| compound | symmetry | system | functional | remark | result | expt. |
|---|---|---|---|---|---|---|
| Ga3B4P7 | I-4m2 | - | r2SCAN+rVV10 | - | electron effective mass 0.34 m₀ | - |
| Mg2BiAsP2 | P1 | - | GGA-PBEsol | - | atomic volume 23.6 Å³ per atom | - |
| Na2N3I | P4/mbm | - | GGA-PBEsol | - | calculated energy gap 2.95 eV | - |
| 8H-zinc(II) sulfide | - | -0.8% biaxial strain in the (11-20) plane | r²SCAN | - | calculated smallest valence-to-conduction band gap at the same k-point 2.745 eV | unstrained ZnS (8H, P63mc): band gap = 3.83 eV |
| LaInCN2O2 | P3m1 | - | r2SCAN+rVV10 | - | E_f -1.53 eV atom⁻¹ | - |
| NiPt2Au9 | C2/m | +1.5% biaxial strain in the (001) plane | r2SCAN+SOC | - | calculated energy gap 0.00 eV | - |
| RhNiAl2 | Fm-3m | - | BEEF-vdW | - | lowest ω_opt(Γ) (< 0 if imaginary) 164.6 cm⁻¹ | - |
| Cs2Li3H5 | C2/m | - | r²SCAN | - | electron effective mass 0.78 m₀ | - |
| In2Ni2BiSb | P-4m2 | - | LAK | - | calculated energy gap 0.00 eV | - |
| Li5NBr2 | Immm | at 4 GPa | r²SCAN | - | lowest ω_opt(Γ) (< 0 if imaginary) 95.51 cm⁻¹; relative permittivity ε_r (electronic contribution, averaged over directions) 3.610; directionally averaged long-wavelength refractive index 1.900 | - |
| Na5LiO6 | Cm | - | HSE | - | calculated energy gap 4.30 eV | - |
| Rb2CdI3Cl | Immm | on the lattice of Rb2MgI3Cl | GGA-PBEsol | - | lowest ω_opt(Γ) (< 0 if imaginary) -42.18 cm⁻¹; relative permittivity ε_r (electronic contribution, averaged over directions) 3.834; directionally averaged long-wavelength refractive index 1.958 | - |
| CaSn2S3 | I4/mmm | - | r²SCAN | - | atomic volume 24.2 Å³ per atom | - |
| ordered Sn0.125Si0.875 | Cm | +1.6% biaxial strain in the (001) plane | PET-OMat-S (machine-learned potential) | - | ΔE vs. the undeformed cell 5.282 meV per atom; direction-averaged in-plane stress σ_ip (positive for tension) 2.386 GPa | - |
| ordered NiGa0.5Al0.5 | P4/mmm | - | LDA | doubtful: it includes the strain energy of another functional's geometry | total-energy difference E − E_Fm-3m 1.30 meV per atom | - |
| α-arsenic(III) telluride | C2/m | - | HSE06+D3(BJ) | - | calculated energy gap 0.50 eV | band gap = 1.0 eV (298 K) |